Relaxed structures from a DFT study of an Al vacancy near the interface of SiO2 on the polar faces of Al0.25Ga0.75N

They can include metastable forms and reference structures, such as a clean host or a free molecule. Learned potentials proposed many of the starting structures, and made any amorphous part.

A periodic cell (Al19Ga59H6N75O73Si33, charge +1), relaxed in r2SCAN:
265
Lattice="11.4786 0 0 -0.4415 11.4701 0 0.8757 -0.6175 24.9292" pbc="T T T"
N 2.315 8.827 0.445
N 8.509 7.164 0.486
N 4.641 11.053 0.591
N 9.415 4.147 0.69
N 3.308 5.707 0.727
N 0.17 6.436 0.703
N 5.436 7.923 0.688
N 1.048 3.388 0.848
N 6.253 4.885 0.754
N 10.771 9.557 0.841
N 7.803 10.322 0.846
N 1.898 0.41 0.869
N 10.39 1.128 0.93
N 7.238 1.896 0.876
N 4.151 2.686 0.959
Ga 8.044 5.399 1.248
Ga 1.93 7.024 1.25
Ga 10.306 7.707 1.218
Ga 4.109 9.291 1.203
Ga 6.807 0.076 1.348
Ga 3.762 0.838 1.305
Ga 11.166 4.69 1.332
Ga 7.241 8.51 1.284
Al 1.07 10.06 1.267
Ga 9.028 2.383 1.405
Ga 2.8 3.962 1.421
Al 5.034 6.167 1.371
Al 9.506 10.851 1.429
Al 0.61 1.65 1.453
Ga 5.926 3.163 1.504
N 8.049 5.455 3.25
N 1.982 7.011 3.244
N 10.293 7.725 3.206
N 7.192 8.491 3.239
N 4.13 9.22 3.228
N 1.125 9.985 3.193
N 6.79 0.087 3.312
N 3.749 0.85 3.294
N 0.648 1.645 3.322
N 11.182 4.685 3.285
N 5.023 6.225 3.285
N 9.472 10.799 3.307
N 8.987 2.405 3.357
N 5.925 3.208 3.425
N 2.824 3.99 3.362
Al 5.471 7.999 3.834
Ga 10.808 9.504 3.85
Ga 1.969 0.328 3.872
Ga 10.345 1.129 3.924
Ga 4.138 2.65 3.947
Ga 1.045 3.435 3.943
Ga 9.404 4.212 3.921
Al 6.336 4.979 3.911
Al 3.266 5.748 3.876
Ga 0.173 6.48 3.855
Ga 8.537 7.232 3.879
Al 2.397 8.755 3.857
Ga 7.691 10.277 3.897
Ga 4.591 11.014 3.914
Ga 7.224 1.873 3.973
N 1.966 0.343 5.826
N 6.324 4.999 5.831
N 3.233 5.763 5.789
N 0.194 6.451 5.835
N 8.558 7.266 5.843
N 5.508 8.049 5.769
N 2.428 8.725 5.795
N 10.814 9.522 5.805
N 10.344 1.134 5.865
N 7.192 1.845 5.922
N 4.132 2.646 5.899
N 1.009 3.453 5.882
N 9.44 4.229 5.878
N 7.667 10.339 5.858
N 4.614 10.972 5.917
Ga 2.796 3.96 6.445
Al 11.188 4.704 6.447
Ga 4.998 6.293 6.37
Al 1.92 6.98 6.399
Ga 10.341 7.757 6.449
Al 4.168 9.198 6.368
Ga 1.093 10.035 6.447
Ga 9.479 10.801 6.436
Al 6.787 0.081 6.481
Ga 3.725 0.829 6.488
Ga 0.643 1.628 6.474
Ga 8.992 2.406 6.453
Ga 5.907 3.206 6.498
Ga 8.091 5.495 6.507
Ga 7.279 8.557 6.559
N 11.177 4.675 8.335
N 1.888 6.945 8.301
N 6.795 0.057 8.38
N 3.741 0.84 8.448
N 0.689 1.575 8.422
N 8.979 2.406 8.376
N 2.842 3.941 8.387
N 10.312 7.801 8.401
N 4.302 8.872 8.356
N 1.151 10.083 8.421
N 9.497 10.784 8.373
N 5.873 3.321 8.459
N 8.014 5.542 8.464
N 4.987 6.584 8.48
N 5.175 7.902 8.843
Ga 7.719 10.185 8.942
Ga 10.326 1.119 8.983
Ga 7.218 1.925 9.029
Al 4.144 2.684 8.95
Ga 1.034 3.397 9.04
Ga 9.406 4.197 9.017
Ga 0.097 6.459 8.969
Ga 2.346 8.681 8.97
Al 2.005 0.366 9.072
Ga 3.179 5.711 9.064
Ga 8.527 7.341 9.076
Ga 10.825 9.56 9.088
Ga 4.637 10.985 9.083
Al 6.338 5.059 9.195
N 4.084 2.733 10.777
N 10.295 1.12 10.882
N 9.42 4.125 10.919
N 0.153 6.505 10.883
N 2.38 8.684 10.881
N 7.682 10.241 10.865
N 2.006 0.399 11.013
N 7.244 1.916 10.97
N 0.987 3.323 10.975
N 3.203 5.732 11.018
N 8.502 7.287 11.007
N 4.53 10.993 11.025
N 6.294 4.974 11.117
N 10.845 9.596 11.08
Al 1.872 6.958 11.277
Ga 6.808 0.087 11.491
Ga 3.823 1.008 11.535
Ga 11.19 4.681 11.535
Ga 9.415 10.823 11.544
Al 0.554 1.551 11.564
Al 9.016 2.382 11.551
Ga 5.813 3.099 11.584
Ga 1.195 10.067 11.625
Ga 2.747 3.894 11.661
Ga 8.158 5.443 11.651
Ga 10.307 7.769 11.741
N 5.297 8.092 11.687
Ga 7.153 8.533 11.758
Al 3.947 9.324 11.784
Ga 4.962 6.244 11.943
O 5.045 1.959 13.017
O 2.599 9.775 13.141
O 11.728 1.017 13.192
O 9.312 2.179 13.24
H 2.768 3.806 13.179
O 6.962 -0.107 13.254
O 11.404 5.15 13.268
H 10.503 7.85 13.255
O 8.717 5.308 13.353
O 7.702 8.931 13.471
O 4.881 5.802 13.723
O 9.107 11.086 13.703
Si 10.3 1.129 13.954
Si 7.541 10.415 14.045
Si 10.093 5.256 14.195
O 3.252 7.665 14.545
Si 5.179 2.275 14.635
O 6.393 3.377 14.74
Si 2.982 9.249 14.694
O 4.389 10.001 14.888
Si 4.06 6.313 15.01
O 3.719 2.768 15.122
O 10.145 4.011 15.217
O 10.096 6.562 15.185
O 2.873 5.253 15.366
O 5.553 0.993 15.528
O 10.584 1.467 15.502
O 6.914 10.494 15.547
O 1.126 3.201 15.713
Si 5.354 10.9 15.835
Si 2.65 3.729 15.868
O 7.734 5.592 15.858
O 1.894 9.504 15.854
Si 11.034 2.956 16.031
Si 7.1 4.078 16.038
Si 8.927 6.665 16.284
O 4.972 6.61 16.359
O 8.616 8.261 16.524
O 10.912 9.637 16.647
O 8.104 3.02 16.737
O 5.878 4.284 17.086
Si 0.952 9.367 17.185
O 4.86 10.558 17.326
O 2.963 3.691 17.433
Si 9.461 9.383 17.352
O 10.582 3.07 17.591
O 8.606 10.738 17.625
Si 5.543 5.762 17.661
O 9.429 6.159 17.74
O 1.053 7.905 17.919
Si 9.024 2.966 18.084
O 1.416 10.511 18.258
O 6.88 6.271 18.479
O 4.358 5.595 18.734
Si 3.102 4.567 18.767
O 8.838 1.582 18.872
Si 8.388 5.772 18.923
O 9.866 8.901 18.851
Si 4.904 11 18.884
Si 8.449 0.026 18.953
O 1.796 5.504 18.963
O 4.467 0.883 19.101
O 8.527 4.159 19.078
O 6.875 -0.098 19.151
Si 1.364 7.031 19.275
Si 1.666 -0.398 19.784
O 4.417 9.717 19.77
O 3.36 3.416 19.859
O 2.094 1.146 19.999
O 2.596 7.771 20.017
Si 3.573 1.834 20.089
Si 9.931 9.832 20.189
O 11.167 10.863 20.202
O 8.872 6.494 20.283
O 11.556 6.868 20.269
O 8.633 10.773 20.266
Si 3.253 9.077 20.706
O 2.115 10.221 20.83
Si 10.165 7.113 21.043
O 10.02 8.705 21.326
O 4.358 1.87 21.5
O 5.808 -0.273 22.077
O 3.653 8.64 22.23
Si 5.271 1.144 22.588
O 10.102 6.441 22.553
O 5.359 4.159 23.245
O 1.56 7.308 23.249
O 6.158 8.627 23.163
O 11.494 4.264 23.287
O 6.47 1.917 23.373
O 10.208 1.901 23.391
O 8.793 4.096 23.393
O 2.764 4.689 23.353
O 7.408 6.239 23.398
O 1.572 0.874 23.502
O 4.694 6.591 23.541
Si 2.714 8.37 23.539
Ga 6.042 10.366 23.515
O 8.226 -0.569 23.571
O 8.743 8.316 23.586
O 10.363 10.336 23.623
O 4.159 0.64 23.741
Ga 7.034 3.698 23.722
Ga 1.2 5.565 23.669
Si 8.967 6.727 23.671
O 2.027 9.855 23.683
Si 10.222 3.448 23.797
Si 4.217 5.059 23.848
Si 6.162 7.223 23.834
Ga 11.304 0.583 23.869
Si 2.742 -0.061 24.033
Si 8.887 9.848 23.997
H 11.59 9.034 24.748
H 8.074 1.252 24.779
H 1.953 2.761 24.751
H 5.124 2.109 24.873

A periodic cell (Al19Ga59H6N75O73Si33, charge +1), relaxed in r2SCAN:
265
Lattice="11.4786 0 0 -0.4415 11.4701 0 0.8757 -0.6175 24.9292" pbc="T T T"
N 2.298 8.825 0.434
N 8.496 7.162 0.481
N 4.627 11.05 0.573
N 9.408 4.141 0.675
N 6.243 4.881 0.735
N 3.296 5.702 0.708
N 0.159 6.431 0.691
N 5.422 7.92 0.67
N 1.035 3.381 0.843
N 10.755 9.55 0.834
N 7.79 10.313 0.834
N 1.881 0.404 0.857
N 10.379 1.12 0.922
N 7.232 1.896 0.854
N 4.134 2.685 0.937
Ga 8.036 5.391 1.236
Ga 1.919 7.018 1.246
Ga 10.296 7.7 1.216
Ga 4.094 9.287 1.194
Ga 6.798 0.076 1.325
Ga 3.745 0.837 1.289
Ga 11.156 4.687 1.33
Ga 7.222 8.503 1.286
Al 1.052 10.055 1.266
Ga 9.02 2.38 1.397
Ga 2.787 3.961 1.415
Al 5.021 6.162 1.358
Al 9.491 10.844 1.425
Al 0.597 1.644 1.452
Ga 5.912 3.156 1.483
N 8.044 5.438 3.225
N 1.972 7.006 3.235
N 10.283 7.717 3.201
N 7.166 8.478 3.242
N 4.108 9.223 3.204
N 1.101 9.982 3.188
N 6.782 0.088 3.279
N 3.727 0.854 3.27
N 0.632 1.637 3.32
N 8.982 2.398 3.346
N 11.176 4.684 3.281
N 5.01 6.211 3.261
N 9.454 10.79 3.303
N 5.914 3.196 3.398
N 2.812 3.988 3.351
Al 5.426 7.983 3.831
Ga 1.956 0.32 3.87
Ga 10.331 1.117 3.925
Ga 4.127 2.649 3.935
Ga 1.036 3.43 3.94
Ga 9.398 4.203 3.917
Al 6.328 4.968 3.894
Al 3.261 5.744 3.883
Ga 0.169 6.477 3.863
Ga 8.524 7.211 3.863
Al 2.38 8.754 3.853
Ga 10.789 9.495 3.854
Ga 7.667 10.274 3.885
Ga 4.581 11.024 3.883
Ga 7.216 1.869 3.956
N 1.948 0.335 5.826
N 6.343 4.967 5.788
N 3.224 5.757 5.784
N 0.188 6.451 5.848
N 8.537 7.234 5.819
N 5.418 8.025 5.756
N 2.395 8.734 5.775
N 10.779 9.511 5.813
N 7.63 10.321 5.846
N 4.612 11.027 5.846
N 10.328 1.109 5.867
N 7.202 1.842 5.9
N 4.123 2.654 5.883
N 1.001 3.441 5.877
N 9.449 4.212 5.872
Ga 2.789 3.965 6.446
Al 11.19 4.697 6.448
Al 1.931 6.988 6.408
Ga 7.181 8.505 6.434
Al 4.131 9.273 6.396
Ga 9.434 10.776 6.442
Al 6.77 0.09 6.47
Ga 3.713 0.84 6.475
Ga 0.628 1.619 6.47
Ga 8.99 2.397 6.454
Ga 5.909 3.193 6.48
Ga 8.084 5.462 6.507
Ga 5.01 6.239 6.464
Ga 10.305 7.74 6.453
Ga 1.067 10.024 6.454
N 4.033 9.403 8.249
N 11.194 4.67 8.341
N 1.938 6.966 8.322
N 7.386 8.546 8.328
N 6.776 0.111 8.382
N 3.686 0.902 8.438
N 0.663 1.573 8.421
N 8.994 2.385 8.382
N 5.891 3.219 8.444
N 2.804 3.909 8.389
N 5.018 5.997 8.368
N 10.295 7.769 8.415
N 1.069 10.089 8.434
N 9.464 10.778 8.391
N 8.052 5.443 8.472
Al 4.134 2.69 8.945
Ga 10.326 1.11 8.989
Ga 7.232 1.901 9.035
Ga 1.037 3.391 9.04
Ga 9.431 4.168 9.021
Ga 3.283 5.695 9.042
Ga 0.142 6.457 8.952
Ga 2.418 8.746 8.953
Ga 7.663 10.288 9.022
Al 1.976 0.366 9.059
Ga 8.514 7.224 9.124
Ga 10.787 9.532 9.092
Ga 4.583 11.032 9.054
Al 6.351 4.95 9.16
N 4.096 2.739 10.785
N 10.309 1.116 10.895
N 9.443 4.111 10.936
N 0.174 6.497 10.878
N 2.398 8.695 10.891
N 7.694 10.276 10.938
N 2.001 0.395 11.009
N 7.265 1.913 10.987
N 0.996 3.316 10.988
N 3.223 5.728 11.027
N 4.54 11.019 11.04
N 6.319 4.944 11.122
N 8.533 7.25 11.066
N 10.838 9.581 11.102
Al 1.9 6.964 11.218
Ga 6.793 0.108 11.54
Ga 3.815 1.01 11.519
Ga 11.207 4.68 11.533
Al 0.564 1.546 11.577
Al 9.03 2.376 11.571
Ga 5.829 3.086 11.597
Ga 1.196 10.059 11.607
Ga 9.435 10.831 11.575
Ga 2.761 3.902 11.653
Ga 8.163 5.407 11.676
Ga 10.335 7.741 11.742
N 5.337 8.102 11.757
Ga 7.217 8.538 11.774
Al 3.94 9.364 11.794
Ga 4.974 6.207 11.897
O 5.072 1.974 13.035
O 11.738 1.002 13.205
H 2.773 3.795 13.179
O 2.623 9.79 13.154
O 6.961 -0.092 13.305
O 9.33 2.172 13.263
O 11.388 5.165 13.27
H 10.525 7.838 13.269
O 8.7 5.251 13.389
O 7.692 8.939 13.51
O 4.917 5.873 13.712
O 9.114 11.085 13.753
Si 10.318 1.126 13.981
Si 7.546 10.434 14.086
Si 10.086 5.248 14.211
Si 5.198 2.286 14.649
O 3.269 7.692 14.583
Si 2.995 9.276 14.708
O 6.396 3.404 14.766
O 4.401 10.028 14.904
Si 4.085 6.343 15.017
O 3.729 2.766 15.13
O 10.172 4.022 15.248
O 10.085 6.574 15.177
O 2.913 5.258 15.337
O 10.616 1.477 15.524
O 5.579 1.016 15.558
O 6.922 10.498 15.587
O 1.15 3.221 15.731
Si 2.676 3.745 15.871
O 7.741 5.606 15.878
O 1.898 9.532 15.858
Si 5.362 10.919 15.86
Si 11.061 2.963 16.056
Si 7.113 4.089 16.064
Si 8.931 6.682 16.296
O 4.996 6.612 16.369
O 8.625 8.278 16.53
O 8.128 3.032 16.75
O 10.918 9.652 16.65
O 5.901 4.292 17.124
Si 0.958 9.385 17.189
O 4.855 10.57 17.344
O 2.998 3.733 17.432
Si 9.471 9.4 17.363
O 10.605 3.076 17.614
O 8.619 10.757 17.637
Si 5.563 5.777 17.681
O 9.447 6.177 17.746
O 1.059 7.921 17.919
Si 9.044 2.977 18.101
O 1.419 10.527 18.262
O 6.901 6.293 18.49
Si 3.12 4.595 18.776
O 4.377 5.623 18.755
Si 5.351 -0.453 18.9
O 8.853 1.595 18.89
Si 8.408 5.789 18.933
O 9.875 8.914 18.859
Si 8.458 0.04 18.967
O 1.812 5.528 18.964
O 4.47 0.9 19.11
O 8.546 4.176 19.086
O 6.882 -0.075 19.152
Si 1.371 7.052 19.279
Si 1.667 -0.376 19.785
O 4.429 9.735 19.788
O 3.369 3.436 19.86
O 2.086 1.173 19.983
O 2.596 7.801 20.02
Si 3.567 1.851 20.088
Si 9.939 9.843 20.2
O 11.17 10.879 20.205
O 8.886 6.511 20.291
O 11.566 6.877 20.271
O 8.635 10.777 20.277
Si 3.256 9.102 20.717
O 2.127 10.256 20.832
Si 10.18 7.123 21.056
O 10.04 8.715 21.333
O 4.334 1.873 21.507
O 5.823 -0.261 22.064
O 3.646 8.662 22.241
Si 5.254 1.142 22.583
O 10.109 6.445 22.56
O 6.153 8.62 23.137
O 5.353 4.158 23.223
O 1.557 7.296 23.228
O 11.49 4.254 23.269
O 2.756 4.683 23.333
O 6.449 1.926 23.361
O 10.199 1.895 23.376
O 8.791 4.091 23.371
O 7.404 6.233 23.386
O 1.561 0.873 23.486
O 4.689 6.585 23.52
Si 2.695 8.369 23.54
Ga 6.028 10.355 23.511
O 8.212 -0.576 23.561
O 8.732 8.313 23.568
O 10.35 10.334 23.611
O 4.149 0.608 23.724
Ga 7.03 3.715 23.713
Ga 1.192 5.556 23.66
Si 8.961 6.726 23.669
O 1.989 9.847 23.674
Si 10.217 3.442 23.784
Si 4.206 5.055 23.834
Si 6.155 7.22 23.82
Ga 11.294 0.579 23.864
Si 2.721 -0.072 24.024
Si 8.876 9.843 23.989
H 1.937 2.751 24.746
H 11.575 9.028 24.742
H 8.079 1.254 24.757
H 5.102 2.116 24.853

A periodic cell (Al19Ga59H6N75O73Si33, charge +1), relaxed in r2SCAN:
265
Lattice="11.4786 0 0 -0.4415 11.4701 0 0.8757 -0.6175 24.9292" pbc="T T T"
N 2.288 8.822 0.433
N 8.485 7.163 0.477
N 4.617 11.043 0.573
N 9.396 4.132 0.665
N 6.231 4.877 0.729
N 3.281 5.699 0.695
N 0.145 6.428 0.683
N 5.412 7.916 0.665
N 1.015 3.374 0.831
N 10.743 9.547 0.835
N 7.775 10.305 0.838
N 1.864 0.397 0.854
N 10.361 1.117 0.923
N 7.22 1.887 0.851
N 4.117 2.679 0.928
Ga 8.028 5.389 1.214
Ga 1.905 7.015 1.237
Ga 10.285 7.697 1.214
Ga 4.085 9.281 1.194
Ga 6.785 0.071 1.329
Ga 3.73 0.829 1.278
Ga 11.141 4.684 1.319
Al 5.005 6.159 1.343
Ga 7.207 8.497 1.29
Al 1.04 10.05 1.264
Al 0.581 1.637 1.446
Ga 9.003 2.376 1.397
Ga 2.768 3.956 1.392
Al 9.477 10.838 1.425
Ga 5.897 3.146 1.466
N 8.045 5.442 3.199
N 4.992 6.205 3.246
N 1.96 7.002 3.227
N 10.274 7.714 3.201
N 4.102 9.214 3.21
N 1.092 9.974 3.187
N 6.771 0.089 3.289
N 3.712 0.842 3.26
N 0.613 1.627 3.315
N 2.785 3.981 3.327
N 11.159 4.683 3.271
N 7.149 8.472 3.251
N 9.438 10.783 3.304
N 8.961 2.395 3.353
N 5.893 3.19 3.384
Al 6.33 4.968 3.836
Al 5.411 7.968 3.842
Ga 1.942 0.314 3.864
Ga 10.312 1.11 3.92
Ga 4.097 2.643 3.904
Ga 1.012 3.422 3.923
Ga 9.384 4.205 3.907
Al 3.24 5.73 3.861
Ga 0.159 6.473 3.858
Ga 8.516 7.209 3.862
Al 2.371 8.747 3.853
Ga 10.778 9.492 3.854
Ga 7.652 10.268 3.891
Ga 4.566 11.018 3.882
Ga 7.192 1.873 3.959
N 6.376 4.977 5.708
N 1.937 0.332 5.822
N 4.085 2.654 5.85
N 3.208 5.73 5.764
N 0.189 6.447 5.849
N 8.539 7.237 5.822
N 5.401 7.983 5.787
N 2.394 8.726 5.777
N 10.774 9.512 5.813
N 4.603 11.019 5.849
N 10.299 1.103 5.866
N 7.16 1.869 5.937
N 0.961 3.428 5.857
N 9.435 4.213 5.869
N 7.61 10.319 5.855
Ga 8.975 2.405 6.436
Ga 5.854 3.254 6.394
Ga 2.735 3.945 6.434
Al 11.175 4.696 6.441
Ga 5.01 6.153 6.39
Al 1.94 6.977 6.401
Ga 7.17 8.494 6.449
Al 4.132 9.261 6.41
Ga 9.419 10.767 6.443
Al 6.753 0.093 6.461
Ga 3.704 0.842 6.461
Ga 0.606 1.608 6.455
Ga 8.082 5.469 6.498
Ga 10.31 7.741 6.453
Ga 1.067 10.018 6.453
N 5.489 3.796 8.284
N 11.167 4.679 8.334
N 5.027 5.426 8.264
N 1.992 6.947 8.32
N 7.35 8.511 8.344
N 4.054 9.406 8.259
N 6.767 0.106 8.382
N 3.698 0.944 8.429
N 0.645 1.552 8.411
N 9.012 2.401 8.377
N 2.651 3.885 8.375
N 10.328 7.774 8.415
N 1.089 10.086 8.431
N 9.452 10.764 8.396
N 8.086 5.468 8.481
Al 3.999 2.753 8.933
Ga 0.164 6.457 8.949
Al 1.981 0.368 9.044
Ga 10.354 1.074 8.994
Ga 0.955 3.369 9.047
Ga 9.443 4.191 9.045
Ga 3.235 5.59 9.038
Ga 2.439 8.743 8.952
Ga 7.667 10.229 9.028
Ga 7.461 1.687 9.135
Ga 8.558 7.26 9.133
Ga 10.804 9.538 9.092
Ga 4.557 11.044 9.055
Al 6.487 5.041 9.309
N 4.107 2.753 10.767
N 10.3 1.123 10.9
N 0.192 6.497 10.875
N 2.401 8.698 10.888
N 7.689 10.288 10.942
N 2.002 0.401 10.997
N 7.269 1.927 10.994
N 0.991 3.314 10.995
N 9.451 4.124 10.956
N 3.245 5.724 11.015
N 4.535 11.033 11.043
N 8.552 7.265 11.078
N 10.845 9.594 11.1
N 6.359 4.968 11.192
Al 1.918 6.965 11.208
Ga 3.808 1.021 11.493
Ga 6.779 0.09 11.566
Al 0.566 1.548 11.579
Al 9.059 2.398 11.604
Ga 5.817 3.112 11.607
Ga 11.226 4.692 11.554
Ga 1.205 10.061 11.607
Ga 9.436 10.831 11.587
Ga 2.753 3.905 11.667
Ga 8.214 5.441 11.738
N 5.34 8.111 11.736
Ga 10.361 7.757 11.757
Ga 7.214 8.541 11.784
Al 3.948 9.357 11.784
Ga 4.973 6.237 11.939
O 5.107 2.015 13.033
O 11.747 1.001 13.206
H 2.791 3.782 13.184
O 2.632 9.791 13.15
O 6.993 -0.056 13.322
O 9.342 2.174 13.287
O 11.434 5.17 13.287
H 10.577 7.844 13.275
O 8.751 5.261 13.432
O 7.702 8.952 13.512
O 4.918 5.851 13.733
O 9.132 11.086 13.761
Si 10.337 1.124 13.997
Si 7.561 10.439 14.096
Si 10.144 5.258 14.243
O 3.298 7.701 14.585
Si 5.234 2.313 14.653
Si 3.01 9.283 14.707
O 6.44 3.418 14.774
O 4.408 10.05 14.902
Si 4.094 6.344 15.033
O 3.768 2.796 15.133
O 10.138 6.577 15.214
O 10.22 4.021 15.267
O 2.91 5.273 15.363
O 10.643 1.471 15.538
O 5.602 1.032 15.55
O 6.931 10.503 15.594
O 1.185 3.2 15.753
Si 2.702 3.752 15.886
O 7.776 5.617 15.897
O 1.912 9.533 15.858
Si 5.372 10.934 15.862
Si 11.095 2.955 16.077
Si 7.149 4.101 16.077
Si 8.968 6.689 16.315
O 5.011 6.614 16.38
O 8.649 8.284 16.539
O 10.933 9.665 16.656
O 8.16 3.041 16.762
O 5.93 4.299 17.131
Si 0.973 9.391 17.192
O 4.862 10.593 17.346
O 3.033 3.734 17.445
Si 9.489 9.409 17.371
O 10.632 3.066 17.633
O 8.634 10.764 17.646
Si 5.585 5.781 17.691
O 9.474 6.188 17.77
O 1.068 7.926 17.922
Si 9.069 2.98 18.116
O 1.437 10.532 18.265
O 6.921 6.297 18.502
Si 3.142 4.602 18.786
O 4.401 5.627 18.768
Si 5.362 -0.443 18.906
O 8.865 1.599 18.906
Si 8.427 5.795 18.947
O 9.893 8.92 18.866
Si 8.472 0.043 18.978
O 1.832 5.536 18.962
O 4.488 0.912 19.124
O 8.573 4.182 19.099
O 6.896 -0.078 19.16
Si 1.382 7.057 19.281
Si 1.681 -0.366 19.785
O 4.436 9.738 19.784
O 3.382 3.447 19.875
O 2.095 1.184 19.975
O 2.601 7.812 20.024
Si 3.576 1.861 20.096
Si 9.957 9.848 20.207
O 11.184 10.889 20.206
O 8.896 6.52 20.307
O 11.578 6.87 20.275
O 8.649 10.777 20.287
Si 3.264 9.112 20.72
O 2.141 10.272 20.835
Si 10.196 7.128 21.065
O 10.069 8.72 21.34
O 4.327 1.877 21.522
O 5.807 -0.268 22.062
O 3.646 8.668 22.244
Si 5.248 1.134 22.589
O 10.118 6.45 22.57
O 6.152 8.618 23.131
O 5.345 4.16 23.213
O 1.554 7.292 23.221
O 11.48 4.245 23.264
O 2.746 4.683 23.319
O 6.441 1.915 23.373
O 10.187 1.887 23.364
O 8.778 4.084 23.365
O 7.4 6.234 23.382
O 1.548 0.868 23.485
O 4.681 6.587 23.514
Si 2.688 8.367 23.537
Ga 6.019 10.351 23.506
O 8.202 -0.575 23.566
O 8.724 8.315 23.559
O 10.339 10.33 23.62
O 4.137 0.598 23.728
Ga 7.017 3.702 23.703
Ga 1.18 5.552 23.65
Si 8.955 6.731 23.666
O 1.974 9.84 23.671
Si 10.206 3.434 23.773
Si 4.197 5.055 23.819
Si 6.149 7.218 23.812
Ga 11.28 0.576 23.864
Si 2.707 -0.079 24.02
Si 8.864 9.841 23.992
H 1.91 2.738 24.734
H 11.563 9.027 24.743
H 8.069 1.24 24.754
H 5.09 2.106 24.844
